triclinic HfZrO4 [P-1], titanium substitutional on zirconium, ordered alloy
functional: hybrid DFT (HSE06)
remark: less sure for a partly filled d or f shell; a charge may not be stable; the host's gap may be too narrow; this method missed its lab check
(−2/−1) CTL above the VBM: 5.25 eV
(−2/−1) CTL below the CBM: 0.20 eV

zinc-blende ZnS, vacancy-assisted diffusion of substitutional oxygen on sulfur sites, path: the lowest for long-range travel, charge +2
functional: DFT (PBEsol)
remark: not checked against measurements
lowest principal value of the elastic dipole difference, saddle point minus orientation-averaged ground state (positive = expansive): 3.8 eV
middle eigenvalue of ΔP = P_saddle − ⟨P_ground state⟩, with ⟨ ⟩ the average over orientations (positive for lattice expansion): 4.3 eV
max. principal value of the migration dipole tensor, transition state minus orientational average of the ground state (> 0 for expansion): 9.1 eV

amorphous multicomponent oxide with In, Ga and Zn cations in a mole ratio of 3:2:1, In atom (neighbours O at 2.08, 2.11, 2.12 and 2.18 Å; nearest metal Zn at 2.96 Å; 2.19 Å from the defect) with the most spin in its sphere at an O vacancy holding one H (charge 0; as H on metal; the missing O was bonded to 1 In, 1 Ga and 1 Zn; nearest metals Zn at 1.9 Å, Ga at 1.9 Å, In at 2.2 Å, Ga at 3.3 Å and Ga at 3.8 Å)
functional: LAK on r²SCAN geometries
remark: not checked against measurements; a learned potential made the glass; the isotropic part lacks core polarization; this form is never the stable one in HSE06
isotropic part of the ¹¹⁵In hyperfine tensor: 2139 MHz
¹¹⁵In hyperfine coupling tensor principal component (smallest in magnitude): 2069 MHz
intermediate-magnitude principal value of the ¹¹⁵In hyperfine tensor: 2074 MHz
¹¹⁵In A-tensor principal value (largest by absolute value): 2275 MHz

model ruthenium native oxide, disordered RuO2 on Ru(0001), OH density 3.8 per nm², reaction RuO4 → RuO3* + O*, lateral cell area: 1.57 nm²
functional: RPBE//r²SCAN+rVV10
remark: not checked against measurements; its electronic state is in doubt; one patch of a glass that a learned potential made
reaction energy from the separated reactants to the adsorbed products: 0.40 eV

surface reaction Ta(HN(CH3)2)(NH2)(ads) → Ta(NH2)(ads) + HN(CH3)2(ads) on N-terminated ε-TaN(10-11)
functional: harmonic transition-state theory on optB88-vdW//rev-vdW-DF2
remark: the same calculation in rev-vdW-DF2 missed its lab check on barriers; the barrier may be too low, as DFT didn't follow the whole path
log₁₀ of the forward rate constant kf (s⁻¹) at 200 °C: 1.6
log₁₀ of the forward rate constant kf (s⁻¹) at 300 °C: 3.6
log₁₀ of the forward rate constant kf (s⁻¹) at 400 °C: 4.9
log10 of the reverse rate coefficient in s⁻¹ per surface site at 300 °C, for unit coverages of the reacting species: 1.8

MgO [Fm-3m], interstitial H next to interstitial H, charge 0, atom: Mg with 6 O at 1.92 to 2.14 Å, 2.6 Å from the defect
functional: r²SCAN ΔSCF
remark: such values missed their lab check, which had only other elements; the frozen core may make Mg's shifts 10 to 20% too large
ΔEB(Mg 2p) relative to the perfect crystal: -0.25 eV
initial-state contribution to the Mg 2p core-level shift relative to the perfect crystal: -0.22 eV
core-hole screening component of the magnesium 2p XPS chemical shift vs. the defect-free crystal: -0.03 eV

otherwise H-passivated Si(110) surface, reaction Ge2H6(g) → GeH3* + GeH3* (dissociative adsorption) at two bonded surface atoms (bare Si and bare Si), 1.25 nm² slab cell
functional: transition-state theory on rev-vdW-DF2//r²SCAN+rVV10
remark: r2SCAN+rVV10 missed its lab check on barriers
log10 k (s⁻¹) for barrier crossing from the adsorbed state, 800 °C: 11.1
log10 k (s⁻¹) for barrier crossing from the adsorbed state, 1000 °C: 11.4

CH2COH adsorbed on Ir(111)
functional: RPBE//rev-vdW-DF2
remark: the same calculation in rev-vdW-DF2 missed its lab check
energy of formation from CH4(g), H2O(g) and H2(g): 2.60 eV

gaseous PCl2⁺, singlet, cation of: phosphorus dichloride
functional: ωB97X-D3(BJ)
net atomic charge of phosphorus in the Hirshfeld scheme: 0.58 e
q_Hirshfeld per Cl atom: 0.21 e

amorphous In-Ga-Zn oxide (In:Ga:Zn = 2:2:1), O atom (bonded to 1 In and 2 Ga at 1.85 to 2.16 Å), defect-free, quenched sample 1
functional: DFT (r2SCAN)
remark: such values missed their lab check; a learned potential made the glass
¹⁷O quadrupolar coupling constant C_Q: 5.54 MHz
ηQ: 0.06

polar orthorhombic (Pca21) ZrO2 with Sc on 6.25% of the cation sites and compensating vacancies on 1.56% of the O sites, (001) film at +2% biaxial strain, one quasi-random Zr30Sc2O63 cell, uniform polarization reversal with the polar and spacer layers swapping roles
functional: DFT (r2SCAN)
remark: not checked against measurements
ferroelectric switching barrier: 13.6 meV per formula unit
relative energy of the reversed state (initial state = 0, dopants not redistributed): 6.2 meV per formula unit
spontaneous polarisation along c, taken as half the switched charge: 38.7 μC/cm²

bare Mo(110), inhibitor layer of 1-hexyne (bound by BuCCH → C6H9* + ½ H2), 1.54 nm² cell
functional: optB88-vdW//r²SCAN+rVV10
remark: r2SCAN+rVV10 missed its lab check on layers' densities and losses
differential adsorption reaction energy per molecule, 0 → 0.7 molecules/nm² (negative = exothermic): -3.56 eV
differential adsorption reaction energy per molecule, 0.7 → 1.3 molecules/nm² (negative = exothermic): -3.64 eV
differential adsorption reaction energy per molecule, 1.3 → 2 molecules/nm² (negative = exothermic): -3.55 eV
differential adsorption reaction energy per molecule, 2 → 2.6 molecules/nm² (negative = exothermic): -3.49 eV
differential adsorption reaction energy per molecule, 2.6 → 3.3 molecules/nm² (negative = exothermic): -3.27 eV
differential adsorption reaction energy per molecule, 3.3 → 3.9 molecules/nm² (negative = exothermic): -3.15 eV

Cu2As [P4/nmm], r2SCAN structure
functional: hybrid DFT (HSE06)
areal ballistic conductance for transport normal to the (001) plane: 0.576 ×10¹⁵ S/m²
areal ballistic conductance for transport normal to the (100) plane: 0.760 ×10¹⁵ S/m²
areal ballistic conductance for transport normal to the (110) plane: 0.759 ×10¹⁵ S/m²
areal ballistic conductance for transport normal to the (101) plane: 0.703 ×10¹⁵ S/m²
areal ballistic conductance for transport normal to the (111) plane: 0.729 ×10¹⁵ S/m²

gas-phase reaction BiMe2(SH) → BiMe2 + SH
functional: PBE0-D3(BJ)
remark: not checked against measurements
BDE at 298 K: 249.5 kJ mol⁻¹
reaction entropy at 298 K and 1 bar: 141 J/(mol K)

amorphous multicomponent oxide with In, Ga and Zn cations in a mole ratio of 2:1:1, Zn atom (bonded to 4 O; 3.05 Å from the defect) (the lower in coupling of 2 such) at an O vacancy holding two H (charge 0; as two H on metals; the missing O was bonded to 2 Ga and 1 Zn; nearest metals Ga at 1.9 Å, Zn at 1.9 Å, Ga at 2.2 Å, Ga at 2.8 Å and In at 3.6 Å)
functional: LAK on r²SCAN geometries
remark: such values missed their lab check; a learned potential made the glass; includes a lasting rearrangement of the glass; the sign means little, as η is near 1
⁶⁷Zn NQCC (C_Q): -26.4 MHz

hexagonal WC [P-6m2], cleavage fracture on (0001) planes, WC-type structure, with a stepped cut in a cell of 5.82 × 5.82 Å at 60°
functional: RPBE on rescaled r²SCAN geometries
remark: not checked against measurements
ideal work of separation to form two relaxed surfaces in the most favorable configuration found with r2SCAN: 6.55 J/m^2

brookite-phase TiO2 with 2 indium substituted for titanium and 1 oxygen vacancy for every 8 formula units, lowest-energy configuration found, relaxed to zero stress, space group P-1
functional: HSE06 on r²SCAN+rVV10 geometries
remark: not checked against measurements; the brookite cell's phonons weren't tested
computed energy gap: 4.74 eV

atomic Cl adsorbed on Al-terminated Al3Ti(110)
functional: rev-vdW-DF2
remark: this method missed its lab check
surface binding energy of the adsorbate, Eb (negative if bound): -3.70 eV
formation energy referenced to gas-phase HCl and H2: -1.42 eV

amorphous multicomponent oxide with In, Ga and Zn cations in a mole ratio of 4:2:3, O atom (bonded to 4 In; 2.56 Å from the defect) at interstitial H (charge -1; as a hydroxyl; nearest metals Zn at 2.5 Å, In at 2.7 Å, In at 2.7 Å, In at 2.9 Å and Ga at 3.1 Å)
functional: DFT (r2SCAN)
remark: such values missed their lab check; a learned potential made the glass; it may ionize in a larger cell; metals trap two of the electrons, and in HSE06 such forms are almost never as stable as charge +1
¹⁷O quadrupolar coupling constant C_Q: -2.18 MHz
ηQ: 0.22

zinc-blende GeSi, aluminum substitutional on germanium, ordered host, defect in charge state -1, excluding free-carrier scattering
functional: HSE06 (partly with r²SCAN force constants) + T-matrix and Boltzmann transport
remark: the same calculation in r2SCAN missed its lab check on dopants that give free carriers; the real, disordered material conducts heat much less well
phonon thermal conductivity at room temperature and a defect density of 1 × 10¹⁷ cm⁻³: 133 W m⁻¹ K⁻¹
lattice thermal conductivity at room temperature for a defect concentration of 1 × 10¹⁸ cm⁻³: 132 W m⁻¹ K⁻¹
κL at room temperature with 1 × 10¹⁹ defects/cm³: 126 W m⁻¹ K⁻¹
lattice thermal conductivity at room temperature for a defect concentration of 1 × 10²⁰ cm⁻³: 89.6 W m⁻¹ K⁻¹
lattice thermal conductivity at room temperature for a defect concentration of 1 × 10²¹ cm⁻³: 36.3 W m⁻¹ K⁻¹

HfO2 [Pca21], F on O's site next to F on O's site, in its lowest form at each charge
functional: DD-r²SCAN
remark: the pair may not be bound; not checked against measurements
Ω_rel for q = +2 with EF at the valence-band maximum: 1.1 Å3
relaxation volume in charge state +2 with the Fermi level at the conduction band minimum: 4.7 Å3
linear strain dependence of the formation energy under in-plane biaxial tension on (001), defect charge +2, Fermi level pinned at the valence band edge: -23 meV/%
strain coefficient of the formation energy for uniaxial stress along [100], tension positive, charge state q = +2, EF = VBM: -45 meV/%

dissociation of ZnCl(OH) into Zn(OH) and Cl in the gas phase
functional: PBE0-D3(BJ)//ωB97X-D3(BJ)
remark: not checked against measurements
bond dissociation energy D_0: 4.42 eV

NEt3 adsorbed on amorphous SiO2 with 4.1 OH per nm², coverage 0.69 × 10¹⁴ cm⁻², molecular state
functional: rev-vdW-DF2//r²SCAN+rVV10
remark: the same calculation in r2SCAN+rVV10 missed its lab check; one small patch, and a learned potential made the glass; the surface is metastable, as it has a lower form; at best metastable, as a reacted form is lower in r2SCAN+rVV10
adsorption energy, negative when adsorption is favourable: -0.97 eV

LuB2C [Pbam], r2SCAN structure, axes c < a < b
functional: DFT (r2SCAN)
areal ballistic conductance for transport normal to the (001) plane: 0.526 ×10¹⁵ S/m²
areal ballistic conductance for transport normal to the (100) plane: 0.375 ×10¹⁵ S/m²
areal ballistic conductance for transport normal to the (010) plane: 0.308 ×10¹⁵ S/m²
areal ballistic conductance for transport normal to the (110) plane: 0.375 ×10¹⁵ S/m²
areal ballistic conductance for transport normal to the (101) plane: 0.491 ×10¹⁵ S/m²
areal ballistic conductance for transport normal to the (011) plane: 0.483 ×10¹⁵ S/m²

Ge-Ge bond cleavage in GeH(OH)2-GeH3 (a cluster model of germanium) by OH⁻ in aqueous solution, 3 additional explicit water molecules, 1 M etchant, associative mechanism
functional: PBE0-D3(BJ)/SMD//B3LYP-D4
remark: this method missed its lab check; the change with temperature is unreliable; ωB97M-V's barriers for Ge and SiGe are far above those from measured etch rates
lg(k/s⁻¹) per bond from Eyring theory at 80 °C and c(etchant) = 1 mol/L: 0.5

amorphous ternary oxide containing gallium and zinc in a mole ratio of 1 to 2, O atom (neighbours Ga at 1.87 Å (which has 4 O), Zn at 1.93 Å (4 O), Zn at 2.00 Å (5 O), Zn at 2.01 Å (4 O)), defect-free quenched configuration #2
functional: r²SCAN ΔSCF
remark: not checked against measurements; a learned potential made the glass
ΔBE(O 1s) relative to the O mean in the defect-free film: -0.01 eV

low-density non-crystalline InGaZnO4 (mass density 5.53 g/cm³), In atom (bonded to 6 O; 3.57 Å from the defect) at interstitial H (charge +1; as a hydroxyl; nearest metals Ga at 2.4 Å, Ga at 2.5 Å, In at 2.7 Å, Ga at 2.8 Å and In at 3.5 Å)
functional: DFT (r2SCAN)
remark: not checked against measurements; a learned potential made the glass; without the cell's charged background, about 0.2 eV higher per unit of positive charge; with the core hole its sign may differ
ΔEB(In 1s, initial state) with respect to the pristine-film In average: 0.01 eV
In 1s binding energy shift in the initial-state approximation, relative to the same atom without the defect: 0.10 eV

Ce-substituted Pbca Hf0.5Zr0.5O2 (antipolar orthorhombic), Ce/(all cations) = 6.25%, 0% biaxial strain relative to the polar phase's (001) plane, lowest-energy orientation for this phase, one Hf15Zr15Ce2O64 SQS cell
functional: HSE06 on r²SCAN+rVV10 geometries
remark: not checked against measurements
relative energy (polar Pca2_1 film = 0): -4.6 meV per formula unit

diamond (C), substitutional nitrogen atom next to a substitutional oxygen atom, lowest-energy structure taken separately for each charge
functional: DD-r²SCAN
lowest principal elastic dipole moment at charge -1 and EF = Ev (positive sign: defect expands the lattice): -8.6 eV
elastic dipole P_mid (intermediate eigenvalue, positive for outward expansion of the crystal), charge -1, EF = VBM: 19.4 eV
maximum eigenvalue of the elastic dipole tensor Pij for q = -1 and EF = E_VBM (positive = expansive): 27.8 eV

bare (0001)-oriented α-Al2O3 substrate, ordered monolayer of the carboxylic acid C13H26O2 (R-COOH → RCOO* + H*, R = dodecyl, H* on a surface anion)
functional: optB88-vdW on rev-vdW-DF2 geometries
remark: this kind of calculation missed its lab check
SAM packing density with the lowest energy per adsorbate (2.56 vs 3.41 vs 5.11): 3.41 molecules/nm²

symmetric Pt(111)/a-Al2O3/Pt(111) capacitor structure
functional: DFT (PBEsol)
remark: one small model of the interface
net electron gain of the electrode per interface area, Bader partitioning: 1.02 per nm²

lone Mo adatom on the Au-alloyed W(110) surface, with Au in 25% of top-layer sites
functional: RPBE
remark: the same calculation in r2SCAN+rVV10 missed its lab check on metal adatoms; the added element's arrangement is assumed
adatom adsorption energy, E_ads = E(slab+atom) − E(slab) − E(atom): -4.977 eV